Rh4As4SeS3 [Cm] / hybrid DFT (HSE06) (remark: doubtful: it includes the strain energy of another functional's geometry) / alloy formation enthalpy from the Pmn21 parent compounds RhAsS and RhAsSe: 7.985 meV atom⁻¹